Nb₈Ni(1 1 0) surface (I4/mmm), 13.5-Å-thick slab
functional: DFT (r2SCAN)
density of states N(E) averaged over approximately EF ± 0.2 eV: 1.125 states/eV per atom

GeNiY₂(0 1 0) surface (P2₁/m), 4.1-Å-thick slab
functional: HISS
remark: doubtful: this k-mesh is coarse for a metal
conduction band minimum below the vacuum level: 2.63 eV

ScHfP2 (R-3m)
functional: optPBE-vdW
remark: doubtful: it includes the strain energy of another functional's geometry
ΔHf: -1.45 eV/atom

Ag₃Pt, film, in (112̄0) orientation,, approximately 8 Å thick, {110} in cubic notation, with gold replacing the outermost silver
functional: DFT (r2SCAN)
E_vac − EF: 4.89 eV

Co₂Ni₃Pt₂ (R3̄m)
functional: r²SCAN+rVV10
remark: doubtful: it includes the strain energy of another functional's geometry
ΔHf: 0.02 eV/atom

AsGa₆P₅(101̄0) surface (P31m), 17.4-Å-thick slab
functional: DFT (r2SCAN)
surface energy γ: 0.80 J/m²

Ag3Sn (I4/mmm), (100) surface, 8.4 Å film
functional: DFT (LDA)
remark: doubtful: it includes the strain energy of another functional's geometry
surface energy γ: 1.04 J/m²

Ag₁₄AuBi (Amm2), neutral Ag monovacancy (site 3 of 7), 32-atom supercell, elemental reference states
functional: hybrid DFT (HSE06)
remark: doubtful: it includes the strain energy of another functional's geometry
formation enthalpy: 0.61 eV

CaO₄Ti₂ (Cmcm)
functional: AM05
density of states N(E) averaged over approximately EF ± 0.4 eV: 0.423 states/eV per atom

Ga₇P₂Sb₅ (Cm), neutral Sb antisite on the P site (site 1 of 2), 42-atom supercell, elemental reference states
functional: PET-OMat-S (machine-learned potential)
formation enthalpy: 0.08 eV

Al₄GaN₅ (Immm)
functional: DFT (LDA)
remark: doubtful
hole effective mass mh* harmonically averaged over directions: 0.683 mₑ

C₂FeSc₂ (C2/m)
functional: DFT (r2SCAN)
ΔHf: -0.48 eV/atom